{"compound": "the aqueous cleavage of the Si-O bond of SiF3-OSi(OH)3 (a cluster model of SiO2) by F⁻", "system": "3 further explicit waters, etchant at 1 mol/L, associative path", "method": "ωB97M-V/SMD//B3LYP-D4", "remark": "this method missed its lab check", "electronic energy change from the isolated reactants to the fourth TS (cleavage of the silicon–oxygen bond) [kJ/mol]": -99.3, "electronic energy of the post-reaction complex with respect to the separated reactants [kJ/mol]": -114.9}
{"compound": "gaseous AsMe2(NCO)", "system": "name: (isocyanato)dimethylarsine", "method": "ωB97M-V without VV10//ωB97X-D3(BJ)", "remark": "not checked against measurements", "α_iso (static, electronic) [Å3]": 11.9}
{"compound": "gas-phase ion-pair dissociation e⁻ + GaF(OH)₂ → Ga(OH)₂⁺ + F⁻ + e⁻", "method": "B2GP-PLYP-D3(BJ)//ωB97X-D3(BJ)", "remark": "not checked against measurements", "thermodynamic energy threshold E_thr at 0 K [eV]": 9.74}
{"compound": "InGaZnO₄ (amorphous, low density, 5.53 g/cm³)", "system": "O atom (bonded to 1 In, 1 Ga and 1 Zn at 1.91 to 2.13 Å), sample 2, generated by quenching, no defect introduced", "method": "LAK on r2SCAN geometries", "remark": "such values missed their lab check; a learned potential made the glass", "¹⁷O quadrupolar coupling constant C_Q [MHz]": 5.00}
{"compound": "H at the coincidence interface of Cu(111) with Ru(0001)", "system": "most stable site, one solute atom per 0.72 nm², matched at 13:12 surface cells, rotated by 16.1°, Ru strained by -2.7% and -2.7%", "method": "DFT (r2SCAN)", "remark": "an idealized interface, with no sites tried inside the Ru", "shortest H-Ru distance from the solute [angstrom]": 1.90, "shortest H-Cu distance from the solute [angstrom]": 1.99, "Bader charge of solute H [e]": -0.25, "Voronoi cell volume of the H solute [Å3]": 7.8}
{"compound": "dissociation of adsorbed IrHCl₂ into adsorbed IrCl₂ and H on Ir(111)", "method": "RPBE//rev-vdW-DF2", "remark": "this method puts whole depositions too far uphill; a bond is so stretched that an adsorbate may be little more than its pieces", "ΔE_rxn (species adsorbed separately) [eV]": 0.14}
{"compound": "L12 Al3Li(111) with a flat, clean surface", "system": "single primitive cell in the surface plane, no lateral supercell", "method": "LAK + Boltzmann transport", "remark": "the same calculation in r2SCAN missed its lab check on pure metals", "non-specularity 1 − p of electron scattering (0 if specular)": 0.686, "Δρ·d per surface, thick-film limit [μΩ cm nm]": 10.12, "drift-momentum loss fraction 1 − p on electron scattering, as calculated before relaxation (specular = 0)": 0.684, "excess resistivity × film thickness per surface, thick-film limit, assuming completely diffuse surface scattering [μΩ cm nm]": 14.74}
{"compound": "AlMe3 adsorbed on hydroxylated β-Ga2O3(010), with 5.8 terminal OH and 5.8 bridging OH per nm²", "system": "undissociated, 0.73 molecules/nm²", "method": "r2SCAN+rVV10", "remark": "at best metastable, as a reacted form is lower in r2SCAN+rVV10", "E_def(surface) [eV]": 0.32, "deformation energy of the adsorbate [eV]": 0.37, "ΔE_int of the deformed adsorbate and slab [eV]": -2.26, "nonlocal correlation contribution to the adsorption energy (dispersion) [eV]": -0.38}
{"compound": "AlN(10-10), with one OH on each top Al and one H on each top N, after adsorbing 2.2 HCl per nm²", "system": "lateral cell area of 0.93 nm²", "method": "r2SCAN+rVV10", "remark": "a rebuilt layer, which a real surface needn't reach; the starting surface has a lower form", "q_Cl from Bader charge analysis, averaged over added Cl with 1 Al in the first coordination shell [e]": -0.85, "average Cl–Al bond length of added Cl bonded to 1 Al [angstrom]": 2.146}
{"compound": "gas-phase dissociative ionization e⁻ + Sb(NMe2) → Sb + NMe2⁺ + 2 e⁻", "method": "B2GP-PLYP-D3(BJ)//ωB97X-D3(BJ)", "remark": "not checked against measurements; a ground state's spin is unsure; the ion is taken intact, though it has a lower isomer", "thermodynamic energy threshold E_thr at 0 K [eV]": 10.71}
{"compound": "unsupported 8-cation-layer (011) slab cleaved from ferroelectric o-Hf₀.₅Zr₀.₅O₂ (Pca21)", "system": "polarization along the c axis, alternating Hf/Zr layers, coverage of 5 H₂O per 37 Å² on each surface", "method": "r2SCAN on r2SCAN+rVV10 geometries", "remark": "not checked against measurements; some molecules are loosely bound and turn easily; sensitive to the arrangement of H", "E_vac(P+ face) − E_vac(P− face) [eV]": -2.75}
{"compound": "Si(OH)₂F-OSi(OH)₃ + NH₄⁺/F⁻ (aqueous Si–O cleavage, SiO₂ cluster model)", "system": "associative route in 1 M pre-associated etchant with 3 extra explicit solvent waters", "method": "ωB97M-V/SMD//B3LYP-D4", "remark": "this method missed its lab check; the change with temperature is unreliable", "activation free energy at 80 °C (largest rise from the reactants or any earlier minimum) [kJ/mol]": 62.9, "common logarithm of the transition-state theory (TST) rate per bond per second with 1 molar pre-associated etchant at 80 °C": 3.6}
{"compound": "hydroxylated (101) surface of α-cristobalite SiO₂ with 4.9 single silanol groups nm⁻²", "system": "etch step (*CH2)2(*O)SiF + HF(g) → (*CH2)(*O)SiF2 + *CH3 (HF breaking the Si-C back bond; CH2 in place of two of the site's O neighbours), lateral cell area of 1.63 nm²", "method": "r2SCAN+rVV10", "remark": "not checked against measurements", "adsorption energy of the reactant in the initial state, negative when bound [eV]": -0.69, "energy change from the separated reactants to the product [eV]": -1.07}
{"compound": "gas-phase dissociative electron attachment e⁻ + VMe2 → VMe⁻ + CH3", "method": "CCSD(T)//ωB97X-D3(BJ)", "remark": "not checked against measurements", "thermodynamic energy threshold E_thr at 0 K [eV]": 1.76}
{"compound": "Mo substituting for Si at the (011) twin boundary in C54 TiSi2", "system": "substituting for Si 1.1 Å from the boundary plane, one solute atom per 1.13 nm², with a the shortest axis and c the longest", "method": "DFT (r2SCAN)", "remark": "not checked against measurements", "E_seg relative to a substitutional site in bulk TiSi₂ (negative if bound) [eV]": -0.36}
{"compound": "NH3 adsorbed on Si-terminated TaSi2(10-12)", "method": "RPBE//rev-vdW-DF2", "remark": "the same calculation in rev-vdW-DF2 missed its lab check on binding energies", "Gibbs adsorption energy within the harmonic approximation at 200 °C and 10 Pa [eV]": 0.75, "Gibbs adsorption energy within the harmonic approximation at 300 °C and 10 Pa [eV]": 0.98, "Gibbs adsorption energy within the harmonic approximation at 400 °C and 10 Pa [eV]": 1.21}
{"compound": "bare NiAl(110)", "system": "surface Al atom (bonded to 6 Ni and 4 Al, and to Cl of the adsorbate; level with the adsorbate-free surface's top heavy atom; one of 2 alike) beside reacted SiH3Cl (split into SiH3 (on Ni) and Cl (on Al and Ni)), coverage 1.08 per nm²", "method": "RPBE ΔSCF on r2SCAN+rVV10 geometries", "remark": "its lab check passed, but had no case like this; its calibration, in a metal, may not carry over; other products may be lower", "Al 2p3/2 binding energy (referenced to the Fermi level, calibrated to one measured line) [eV]": 72.78}
{"compound": "H/Si(001)-(2×1) (fully covered apart from the reacting sites)", "system": "band of the scissor of SiH2 bonded to two Si (one mode per cell) at the reacting site after the step Si2H6(g) → Si2H5* + H* (at the two atoms of one dimer (bare Si and bare Si)), lateral cell size 2.4 nm²", "method": "DFT-PBEsol", "remark": "the product may have lower forms", "harmonic vibrational frequency [cm⁻¹]": 864}
{"compound": "bixbyite In2O3", "space_group": "Ia-3", "system": "P on In's site, in its lowest form at each charge", "method": "DD-r2SCAN", "remark": "not checked against measurements", "lowest principal value of the force dipole tensor at defect charge q = +2, Fermi level at the top of the valence band (positive when it dilates the crystal) [eV]": -7.0, "intermediate principal component of the defect elastic dipole in charge state +2, Fermi energy at the valence-band maximum, positive for a defect that expands the host [eV]": -5.8, "elastic dipole tensor, max. principal value (q = +2, EF at VBM, > 0 for expansion) [eV]": 2.5}
{"compound": "pristine (0001) facet of Ru", "system": "ordered monolayer of the thiol C4H10S (R-SH → RS* + ½ H2, R = butyl), molecules packed at 4.54 per nm², 2 to a cell", "method": "rev-vdW-DF2", "number of tail bonds in the gauche conformation [per cell]": 0, "average number of bonds formed with the substrate [per molecule]": 3, "average length of the bonds between the molecule's sulfur and surface ruthenium [angstrom]": 2.33}
{"compound": "HfN", "space_group": "Fm3̄m, #225", "method": "DFT (r2SCAN)", "heat of formation [eV atom⁻¹]": -1.9, "experiment": "formation enthalpy = -88.2 kcal/mol, or -1.91 eV/atom (B1, 298 K)"}
{"compound": "amorphous SiO2 with one OH group to six Si (modelled as Si36O75H6)", "system": "one N2 molecule, at one cell's bottleneck, in a ring of 10 Si and 10 O atoms, centred 2.31 Å from the nearest atom of the undisturbed glass, closest contact N to O 2.62 Å", "method": "transition-state theory on r2SCAN+rVV10", "remark": "not checked against measurements; the glass is a bond-switching model; the top is approximate, as no saddle converged; uncertain by an order of magnitude or more; a real film may be far more permeable", "log₁₀[P/(mol m⁻¹ s⁻¹ Pa⁻¹)] (that cell, dilute gas, 25 °C)": -22.0, "log₁₀[P/(mol m⁻¹ s⁻¹ Pa⁻¹)] (that cell, dilute gas, 200 °C)": -19.3, "log₁₀[P/(mol m⁻¹ s⁻¹ Pa⁻¹)] (that cell, dilute gas, 400 °C)": -17.9}
{"compound": "Lu3NiGa5", "space_group": "P-62m", "system": "r2SCAN structure", "method": "r2SCAN with spin–orbit coupling", "ballistic conductance per unit area across the (0001) plane [×10¹⁵ S/m²]": 0.261, "ballistic conductance per unit area across the (101̄0) plane [×10¹⁵ S/m²]": 0.247, "ballistic conductance per unit area across the (112̄0) plane [×10¹⁵ S/m²]": 0.242, "ballistic conductance per unit area across the (101̄1) plane [×10¹⁵ S/m²]": 0.274}
{"compound": "C", "space_group": "Fd3̄m, #227", "system": "native C interstitial, charge -1, spin 1/2, about C2v symmetry, nucleus: C with 3 C at 1.30 to 1.40 Å, part of the defect, 1.3 Å from the atom with the most spin", "method": "r2SCAN on HSE06 geometries", "N↑ − N↓ in the atom's Voronoi cell [electrons]": -0.001}
{"compound": "polar orthorhombic HfO₂", "space_group": "Pca2₁, #29", "system": "substitutional Ag on the Hf site", "method": "DD-RSH-CAM", "dNN(Ag–O) at q = -2 [angstrom]": 2.08, "off-center displacement of Ag (charge state -2) [angstrom]": 0.17, "dNN(Ag–O) at q = -3 [angstrom]": 2.20, "off-center displacement of Ag (charge state -3) [angstrom]": 0.10}
{"compound": "gaseous ReOF2⁻", "system": "triplet, anion of: difluorooxorhenium", "method": "B2GP-PLYP-D3(BJ)//ωB97X-D3(BJ)", "remark": "a ground state's spin is unsure", "ΔE(triplet → singlet) excluding zero-point energy [eV]": -0.06}
{"compound": "shorted FeCAP made of (001)-oriented Pca21 Hf₀.₅Zr₀.₅O₂ and Ag(111) electrodes", "system": "single-domain ordered-alloy film of 8 cation layers, abrupt interfaces, fcc-Ag coherently strained to the film, cubic fluorite as the polarization reference", "method": "r2SCAN+rVV10", "remark": "not checked against measurements", "zero-field Pz of the mid-film structure (cubic fluorite reference) [μC/cm2]": 60.0, "D at the film center [μC/cm2]": 60.6, "through-thickness strain in the middle of the film relative to bulk strained to the same in-plane lattice [%]": -0.3, "bulk value of the average out-of-plane cation–anion polar shift [angstrom]": 0.29}
{"compound": "the gas-phase ion-pair formation e⁻ + IrCp(OH2) → Ir(OH2)⁺ + Cp⁻ + e⁻", "method": "r2SCAN-D4//ωB97X-D3(BJ)", "remark": "not checked against measurements; includes a large, rough spin-orbit shift; a ground state's spin is unsure", "thermodynamic energy threshold E_thr at 0 K [eV]": 9.34}
{"compound": "gaseous GeH3(NCO)", "system": "name: (isocyanato)germane", "method": "PBE0-D3(BJ)//ωB97X-D3(BJ)", "remark": "not checked against measurements", "ionisation energy (vertical) [eV]": 10.60, "AIE [eV]": 10.32, "electron affinity E(optimized neutral) − E(optimized anion) [eV]": 0.05, "vertical electron detachment energy of the anion [eV]": 2.18}
{"compound": "the reaction SiH3* → SiH2* + H* on Si-terminated Mo3Si(110)", "method": "harmonic transition-state theory on r2SCAN+rVV10//rev-vdW-DF2", "remark": "the same calculation in rev-vdW-DF2 missed its lab check on barriers", "lg(k_fwd/s⁻¹) at 200 °C": 11.4, "lg(k_fwd/s⁻¹) at 300 °C": 11.7, "lg(k_fwd/s⁻¹) at 400 °C": 12.0}
{"compound": "Zr₄Al₃", "space_group": "P6/mmm, #191", "method": "RPBE", "a [angstrom]": 5.4832, "c-axis length [angstrom]": 5.4354, "experiment": "a = 5.433, c = 5.39 Å (Z)"}
{"compound": "sublimation reaction 2 ZnCl₂(s) → Zn₂Cl₄(g)", "system": "framework structure, space group I-42d, 2 formula units per primitive cell", "method": "r2SCAN-D4//rev-vdW-DF2", "remark": "the same calculation in rev-vdW-DF2 missed its lab check on differences between like compounds", "electronic sublimation energy (no vibrational corrections) [kJ/mol]": 205.1, "molar sublimation enthalpy Δ_subH_m(298 K) [kJ/mol]": 200.2}